{"formula": "rutile tin dioxide", "case": "+0.75% biaxial strain in the (100) plane", "xc": "HSE06", "lowest optical phonon at the zone centre (negative if imaginary) [cm⁻¹]": 133.9}
{"formula": "Fe3PdO", "sg": "Pm-3m", "xc": "PBEsol", "lowest optical phonon at the zone centre (negative if imaginary) [cm⁻¹]": 122.1}
{"formula": "SnZrGe2O7", "sg": "C2, No. 5", "xc": "MACE-MPA-0 (machine-learned potential)", "lowest optical phonon at the zone centre (negative if imaginary) [cm⁻¹]": -39.03}
{"formula": "ScGaN2", "sg": "Cm", "case": "-1% uniaxial strain along [010]", "xc": "r2SCAN", "lowest optical phonon at the zone centre (negative if imaginary) [cm⁻¹]": 134.7}
{"formula": "ordered Mg0.25Zn0.75Te", "sg": "P-4m2, No. 115", "xc": "PBEsol", "lowest optical phonon at the zone centre (negative if imaginary) [cm⁻¹]": 40.38, "mean electronic relative permittivity": 8.050, "long-wavelength refractive index (mean over directions)": 2.837}
{"formula": "TiSnPtSe6", "sg": "P312", "case": "at 6 GPa", "xc": "rVV10", "lowest optical phonon at the zone centre (negative if imaginary) [cm⁻¹]": -50.73}
{"formula": "Ga3BP3Sb", "sg": "Amm2, No. 38", "xc": "PBEsol", "lowest optical phonon at the zone centre (negative if imaginary) [cm⁻¹]": 74.45}
{"formula": "TiWS2Se2", "sg": "P-3m1", "case": "at 6 GPa", "xc": "rVV10", "lowest optical phonon at the zone centre (negative if imaginary) [cm⁻¹]": 47.62}
{"formula": "TaMn2", "sg": "I4/mmm", "xc": "r2SCAN", "lowest optical phonon at the zone centre (negative if imaginary) [cm⁻¹]": 132.1}
{"formula": "SrWS4", "sg": "I41/a", "xc": "PBE0+SOC", "lowest optical phonon at the zone centre (negative if imaginary) [cm⁻¹]": 32.38}
{"formula": "KMg4SbBi2", "sg": "P4/mmm, No. 123", "xc": "WC", "lowest optical phonon at the zone centre (negative if imaginary) [cm⁻¹]": 43.80}
{"formula": "Li3N", "sg": "Pm-3m", "case": "+1.5% uniaxial strain along [001]", "xc": "PBEsol", "lowest optical phonon at the zone centre (negative if imaginary) [cm⁻¹]": 253.4, "mean lattice thermal conductivity at 300 K [W/(m K)]": 18.32, "lattice thermal conductivity across the c axis at 300 K [W/(m K)]": 18.54, "lattice thermal conductivity along the c axis at 300 K [W/(m K)]": 17.90, "mean lattice thermal conductivity at 300 K with a single isotope of each element [W/(m K)]": 19.18}
{"formula": "hexagonal close-packed ruthenium", "case": "+3% uniaxial strain along [0001], other dimensions held", "xc": "PBEsol", "lowest optical phonon at the zone centre (negative if imaginary) [cm⁻¹]": 183.9}
{"formula": "IrAg7", "sg": "Fm-3m", "case": "+3% biaxial strain in the (001) plane", "xc": "HSE06", "lowest optical phonon at the zone centre (negative if imaginary) [cm⁻¹]": 56.60}
{"formula": "NbMoCN", "sg": "R3m, No. 160", "xc": "r2SCAN", "lowest optical phonon at the zone centre (negative if imaginary) [cm⁻¹]": 160.3}
{"formula": "Cs4ZnP2", "sg": "R-3m, No. 166", "case": "+0.8% biaxial strain in the (0001) plane", "xc": "r2SCAN", "lowest optical phonon at the zone centre (negative if imaginary) [cm⁻¹]": 31.34, "mean electronic relative permittivity": 4.589, "long-wavelength refractive index (mean over directions)": 2.142}
{"formula": "Hf2V3Pt", "sg": "R-3m", "case": "+1.5% uniaxial strain along [0001]", "xc": "r2SCAN", "lowest optical phonon at the zone centre (negative if imaginary) [cm⁻¹]": 108.2}
{"formula": "ordered Ga0.25Al0.75N", "sg": "R3m, No. 160", "case": "at 4 GPa", "xc": "PBEsol", "lowest optical phonon at the zone centre (negative if imaginary) [cm⁻¹]": 124.0, "mean lattice thermal conductivity at 300 K [W/(m K)]": 136.8, "lattice thermal conductivity across the c axis at 300 K [W/(m K)]": 172.8, "mean lattice thermal conductivity at 300 K with a single isotope of each element [W/(m K)]": 143.1}
{"formula": "CdNbNi2", "sg": "P4/mmm, No. 123", "case": "on the lattice of CdNbPt2", "xc": "BEEF-vdW", "lowest optical phonon at the zone centre (negative if imaginary) [cm⁻¹]": 53.03}
{"formula": "AlN (aluminum nitride)", "sg": "P42/mnm, No. 136", "case": "-2% biaxial strain in the (110) plane", "xc": "r2SCAN", "lowest optical phonon at the zone centre (negative if imaginary) [cm⁻¹]": 115.8, "mean lattice thermal conductivity at 300 K [W/(m K)]": 269.0, "lattice thermal conductivity across the c axis at 300 K [W/(m K)]": 232.7, "lattice thermal conductivity along the c axis at 300 K [W/(m K)]": 341.5, "mean lattice thermal conductivity at 300 K with a single isotope of each element [W/(m K)]": 269.3, "observed": "unstrained AlN (P63mc): thermal conductivity 260 W/(m K) (substrate ceramic), thermal conductivity 170 W/(m K) (packaging material); unstrained AlN (phase not stated): thermal conductivity 180 W/(m K) (ceramic, sintered with 8% Y2O3, yttrium aluminate second phase)"}
{"formula": "TaSi2", "sg": "Fddd", "case": "+6.75% shear strain between [100] and [001]", "xc": "PBEsol", "lowest optical phonon at the zone centre (negative if imaginary) [cm⁻¹]": 139.6}
{"formula": "YScPdAg", "sg": "Amm2, No. 38", "xc": "PBEsol", "lowest optical phonon at the zone centre (negative if imaginary) [cm⁻¹]": 81.18}
{"formula": "CaLaZnNbO6", "sg": "P1, No. 1", "xc": "PBEsol", "lowest optical phonon at the zone centre (negative if imaginary) [cm⁻¹]": 42.56, "mean electronic relative permittivity": 5.171, "long-wavelength refractive index (mean over directions)": 2.274}
{"formula": "Hg7Se2Te5", "sg": "R3m", "xc": "r2SCAN", "lowest optical phonon at the zone centre (negative if imaginary) [cm⁻¹]": 12.86}